Within r2SCAN meta-GGA, CaLa2In3 (P4/mmm, no. 123) is found to have a formation energy from the elements of -0.62 eV/atom.
Within r2SCAN meta-GGA, Sc2Hf3N4 (P-3m1, no. 164) is found to have a r2SCAN superconducting gap anisotropy on the Fermi surface of 71 %, a coherence length ξ of the defect-free superconductor calculated with the r2SCAN functional of 321 nm, a clean-limit London penetration depth (r2SCAN) of 79 nm, a λ⟨ω²⟩ (r2SCAN) of 581 meV² and a logarithmic average phonon frequency ω_log in r2SCAN of 23.2 meV.
Within AMSET without the carriers' screening of phonons (r2SCAN's bands fitted to HSE06's, with spin-orbit coupling), SiTeS (Pbcm, no. 57) (temperature: 600, bands: hse06, carriers: electrons, doping: 19) is found to have an n-type carrier mobility at 600 K computed with AMSET of 31 cm2/V·s, a μe (AMSET, 600 K, second-best axis) of 29 cm2/V·s, a relative contribution of polar optical phonons to electron scattering in the pure crystal at 600 K of 87 %, a polar optical phonon scattering rate of electrons in the pure crystal at 600 K of 72.8 per ps, a μe (n = 10¹⁹ cm⁻³, 600 K, AMSET) of 19 cm2/V·s and an n-type electrical conductivity from AMSET at a carrier density of 10¹⁹ cm⁻³ and T = 600 K of 30 S/cm.
FeSb4 (C2/m) (no spin) was studied in r2SCAN meta-GGA, where its modulus of rigidity (G) equals 51.5 GPa and its Young's modulus (Y) equals 127 GPa.
Within r2SCAN meta-GGA, a (101) slab of Rb3PtO4 (I4/mmm, no. 139) is found to have a surface energy of 0.38 J/m2.
Within HSE06 hybrid DFT, mullite-type Bi2Al4O9 is found to have a computed band gap of 4.04 eV.
As measured, CaSnO3 (Pnma) has a thermal conductivity of 0.0302 W/(cm K), or 3.02 W/(m K) (317.9 K, specimen density 5.08 g/cm3, 0.57% water absorption, second run). Within HSE06 hybrid DFT, CaSnO3 (R-3) (temperature: 300) is found to have a c-axis lattice thermal conductivity at 300 K from the Boltzmann transport equation with HSE06 of 9.13 W/m-K.
Within the Boltzmann equation for a metal (on r2SCAN's electron-phonon coupling, with PBEsol's spin-orbit correction), Hf6ON2 (P-31m) is found to have an electronic mean free path ℓ at T = 300 K from r²SCAN, with any spin–orbit coupling correction included of 2.0 nm, a r2SCAN electron-phonon resistivity at 300 K, SOC-corrected where applicable of 132.59 micro-ohm cm, a r2SCAN resistivity of a square wire of width 8 nm at 300 K, including any spin-orbit correction of 164.4 micro-ohm cm, a τ_Drude (300 K, r2SCAN, SOC-corrected where applicable) of 6.8 fs, a ratio of worst-direction to best-direction resistivity in r2SCAN, after any SOC correction of 1.16 and a ρph(300 K) along the best-conducting direction (r2SCAN, SOC-corrected where applicable) of 126.58 micro-ohm cm.
double perovskite La2NiTiO6 was studied in r2SCAN+U, where its Λ50 (r2SCAN+U phonon BTE, 300 K) equals 74.6 nm, its r2SCAN+U BTE 4ph share of heat-carrying phonon scattering at T = 300 K equals 4.7 % and its proportion of r2SCAN+U κ_lat remaining with grain-boundary scattering in 50 nm grains at 300 K equals 52.4 %.
Within r2SCAN meta-GGA, Sr3Ru2O9 (P-1) is found to have a volumetric mass density of 5.04 g/cm³, an energy above the convex hull of competing phases of 15 meV per atom and an E_coh of 5.12 eV/atom.
When ZnCO3 (R-3c) is measured, the density is 4398 kg/m³ (trigonal, 298 K). smithsonite (ZnCO3) (R-3c, no. 167) was studied in r2SCAN meta-GGA, where its volumetric mass density equals 4.46 g/cm³, its energy above the convex hull of competing phases equals -100 meV per atom and its E_coh equals 5.10 eV/atom.
Gd2Ni7 (R-3m) was studied in r2SCAN, quasi-harmonic to first order, where its r²SCAN orientation-averaged coefficient of linear thermal expansion at 300 K equals 11.11 ppm/K, its average linear thermal expansion coefficient from 300 to 1000 K calculated with r2SCAN equals 11.8 ppm/K, its mode-averaged Grüneisen parameter at 300 K calculated with the r²SCAN functional equals 1.67 and its constant-volume thermal pressure coefficient at 300 K from the r2SCAN functional equals 4.74 MPa/K.